Computed values

A (01-15) slab of MgGeO3 (No. 161) was studied in r2SCAN, where its surface energy equals 1.50 J/m2.
Within r2SCAN+rVV10, a (01-15) slab of PbHfO3 (No. 161) is found to have a surface energy of 1.43 J/m2.
Within r2SCAN+rVV10, a (110) slab of RbKPbSnBr2Cl4 (No. 2) is found to have a surface energy of 0.24 J/m2.
A (001) slab of RbLaZn2Sb2O (No. 129) was studied in r2SCAN+rVV10, where its surface energy equals 0.16 J/m2.
Within r2SCAN+U, a (10-1) slab of Be2NiAl2GeO8 (No. 14) is found to have a surface energy of 1.81 J/m2.
A (001) slab of BaTa8C8 (No. 111) was studied in r2SCAN (remark: perhaps lowered by a distortion), where its surface energy equals 0.51 J/m2.
The (001) surface of CaNi2As2 (I4/mmm) (no spin) was studied in r2SCAN, where its surface energy equals 0.88 J/m2.
A (100) slab of Pd7B4 (No. 14) was studied in r2SCAN, where its surface energy equals 1.36 J/m2.
Within r2SCAN, a (115) slab of Ni3Al2Si3 (No. 129) (non-spin-polarized) is found to have a surface energy of 1.61 J/m2.
A (010) slab of Zn2PtO4 (No. 8) was studied in r2SCAN+rVV10, where its surface energy equals 2.09 J/m2.
Within r2SCAN+rVV10, a (331) slab of TiRuTe (No. 216) (remark: may be polar) is found to have a surface energy of 1.84 J/m2.
A (102) slab of RbPtGa4Ge2 (No. 123) was studied in r2SCAN+rVV10 (remark: perhaps lowered by a distortion), where its surface energy equals 0.67 J/m2.
The (001) surface of TaWAu (P4/nmm) was studied in PBEsol, where its surface energy equals 1.87 J/m2.
Within r2SCAN, the (210) surface of fluorite-type CuAl2 (Fm-3m) is found to have a surface energy of 1.58 J/m2.
Within r2SCAN, a (211) slab of ordered Ta0.5Nb0.5 (No. 131) is found to have a surface energy of 2.53 J/m2.
Within r2SCAN+rVV10, the (001) surface of Cs2Sc4O7 (C2/m) is found to have a surface energy of 0.33 J/m2.
Within r2SCAN+U+rVV10, a (001) slab of Cu14MgO16 (No. 2) is found to have a surface energy of 0.40 J/m2.
The (101) surface of K3HgInTeS3 (P21/c) was studied in r2SCAN, where its surface energy equals 0.24 J/m2.
Within r2SCAN, a (0001) slab of Sr3BeO4 (No. 167) (alternative termination) (remark: may be polar) is found to have a surface energy of 1.20 J/m2.
Within r2SCAN, the (01-1) surface of TlMg11Se8S4 (P1) (remark: may be polar) is found to have a surface energy of 0.65 J/m2.
A (21-1) slab of Lu8O11 (No. 9) was studied in PBEsol (remark: may be polar), where its surface energy equals 1.02 J/m2.
A (310) slab of Na3SrNb4O12 (No. 204) was studied in r2SCAN, where its surface energy equals 1.27 J/m2.
Within r2SCAN, the (103) surface of Ag15Ge2P15N32 (I-4) (remark: perhaps lowered by a distortion) is found to have a surface energy of 1.52 J/m2.
Within r2SCAN, a (10-10) slab of Th2Ni17-type Y2Co17 is found to have a surface energy of 2.17 J/m2.